Formula, Symmetry, Case, Functional, Remark, Formation enthalpy [eV]
Sc3In5, Cmmm, "neutral In vacancy (site 1 of 3), 32-atom cell, Sc-rich", r²SCAN, -, 0.16
IrNi2CuAl4, "Pmm2, no. 25", "neutral missing nickel atom (V_Ni) (site 2 of 4), 32-atom cell, from the pure elements", r²SCAN, -, 1.05
FePt2Ga, "I4/mmm, no. 139", "neutral missing platinum atom (V_Pt), 32-atom cell, from the pure elements", GGA-PBEsol, -, 1.61
MgHfNi2Bi2, "Fdd2, no. 43", "neutral hafnium antisite on the bismuth site (Hf_Bi), 24-atom cell, from the pure elements", r2SCAN+rVV10, -, 1.86
Ti10AuSb5, "C2, no. 5", "neutral missing antimony atom (V_Sb) (next to 2 Au and 8 Ti), 32-atom cell, from the pure elements", PET-MAD-S 1.6 (machine-learned potential), -, 3.17
TiIrGe, "Pnma, no. 62", "neutral missing titanium atom (V_Ti), 24-atom cell, from the pure elements", r²SCAN, -, 2.54
Ca2Mg5Y, "I4/mmm, no. 139", "neutral calcium self-interstitial (Ca_i), 32-atom cell, from the pure elements", GGA-PBEsol, -, 1.51
Y2Ge3, Immm, "neutral Y interstitial, 25-atom cell, Y-rich", HSE, doubtful: it includes the strain energy of another functional's geometry, 2.13
ZrTi3CrC5, R3m, "neutral Ti-on-Cr antisite, 40-atom cell, from the pure elements", SevenNet-l3i5 (machine-learned potential), -, -1.68
Rb2Ag2ZrSe2Te2, "C2, no. 5", "neutral tellurium antisite on the silver site (Te_Ag) (site 2 of 2), 36-atom cell, from the pure elements", r²SCAN, -, 1.65
LiH3O2, "C2/m, no. 12", "neutral missing hydrogen atom (V_H) (site 2 of 2), 48-atom cell, from the pure elements", r2SCAN+D3(BJ), -, 3.11
Li3VOF5, "P1, no. 1", "neutral missing lithium atom (Va_Li) (site 2 of 3), 30-atom cell, from the pure elements", MS-B86bl, doubtful: it includes the strain energy of another functional's geometry, 3.73
ordered CaSn0.75Ge0.25N2, "R-3m, no. 166", "neutral missing nitrogen atom (V_N) (next to 3 Ca and 3 Sn), 32-atom cell, from the pure elements", GGA-PBEsol, -, 2.48
In6GaAs2Sb5, "Cm, no. 8", "neutral missing arsenic atom (V_As) (next to 3 Ga and 1 In), 42-atom cell, from the pure elements", SOGGA, doubtful: it includes the strain energy of another functional's geometry, 1.82
Pd4Ga3Ge, "R3, no. 146", "neutral boron interstitial defect (B_i), 32-atom cell, from the pure elements", optB86b-vdW, doubtful: it includes the strain energy of another functional's geometry, 2.82
TaNb5As2P4, "P1, no. 1", "neutral arsenic antisite on the niobium site (As_Nb) (site 5 of 5), 48-atom cell, from the pure elements", GGA-PBEsol, -, 4.20
CrPd14Te, "P4/mmm, no. 123", "neutral tellurium antisite on the palladium site (Te_Pd) (site 1 of 5), 32-atom cell, from the pure elements", r²SCAN, -, -0.75
TiTaCr4, F-43m, "neutral Ti vacancy, 24-atom cell, from the pure elements", DFT-LDA, doubtful: it includes the strain energy of another functional's geometry, 5.27
Ag2Cu, "P4/mmm, no. 123", "neutral silver antisite on the copper site (Ag_Cu), 24-atom cell, Ag-rich", r2SCAN+D3(BJ), -, 0.23
In6AlSb7, Imm2, "neutral Sb vacancy (site 1 of 4), 28-atom cell, from the pure elements", r²SCAN, -, 2.58
CoPdGe4, "R-3m, no. 166", "neutral hydrogen interstitial defect (H_i), 24-atom cell, from the pure elements", SCAN+rVV10, doubtful: it includes the strain energy of another functional's geometry, 0.87
YRh2Sn, "P4/mmm, no. 123", "neutral missing tin atom (V_Sn), 32-atom cell, from the pure elements", r²SCAN, -, 1.40
ordered Cd0.25Hg0.25Zn0.5Te, "Amm2, no. 38", "neutral copper interstitial defect (Cu_i), 32-atom cell, from the pure elements", r2SCAN+rVV10, -, 2.05
Sc3InGaN5, R3m, "neutral O interstitial, 40-atom cell, from the pure elements", WC, doubtful: it includes the strain energy of another functional's geometry, 0.88
Zn7Al, "C2/m, no. 12", "neutral missing zinc atom (V_Zn) (next to 12 Zn), 32-atom cell, Al-rich", HSE, doubtful: it includes the strain energy of another functional's geometry, 0.22
In2GaAl4P7, "Imm2, no. 44", "neutral gallium antisite on the phosphorus site (Ga_P) (next to 4 Al), 28-atom cell, from the pure elements", GGA-PBEsol, doubtful, 3.38
Zr2Ru3PdSi3, Amm2, "neutral Ru vacancy (site 2 of 2), 36-atom cell, from the pure elements", r2SCAN+SOC, doubtful: it includes the strain energy of another functional's geometry, 1.53
PtNi3Al4, "I4/mmm, no. 139", "neutral missing platinum atom (V_Pt), 32-atom cell, from the pure elements", MACE-MPA-0 (machine-learned potential), -, 2.25
LaAgCuZn3, "P-6m2, no. 187", "neutral missing zinc atom (V_Zn), 36-atom cell, from the pure elements", r²SCAN, -, 1.31
Al3NAsSb, "Cm, no. 8", "neutral missing nitrogen atom (V_N) (site 1 of 2), 36-atom cell, from the pure elements", r²SCAN, doubtful: it includes the strain energy of another functional's geometry, 2.60
LaScAl4, C2/m, "neutral Sc vacancy, 36-atom cell, from the pure elements", r²SCAN, -, 1.58
LaPt3Al2, "Cmcm, no. 63", "neutral lanthanum antisite on the aluminum site (La_Al), 24-atom cell, from the pure elements", HSE, doubtful: it includes the strain energy of another functional's geometry, 1.96